Calculations on monoclinic ruthenium tetraphosphide with r2SCAN meta-GGA yield an incompressibility of 157 GPa.

With r2SCAN meta-GGA, we obtain for YScB4 [P6/mmm] (remark: metallic, and in good metals electrons carry most of the heat) an electronic heat conductivity λ_e at room temperature by the Wiedemann–Franz–Lorenz law of 62 W/(m K), a B/G ratio of 1.00, a longitudinal acoustic velocity of 9.72 km/s, a transverse elastic wave velocity v_t of 6.36 km/s, a mean sound speed of 6.97 km/s, a characteristic Debye temperature Θ of 931 K and a minimal lattice thermal conductivity (k_min) of 2.5 W/(m K).

Calculations on ZrRhIrIn [I-4m2] with r2SCAN meta-GGA yield a maximum ρλ over the transport axes of 106 ×10⁻¹⁶ Ω m².

With r2SCAN meta-GGA, we obtain for ZrCo4Ga3 [R-3m] an average partial charge on zirconium by Bader partitioning of 1.45 e, an average partial charge on cobalt by Bader partitioning of -0.46 e and an average partial charge on gallium by Bader partitioning of 0.14 e.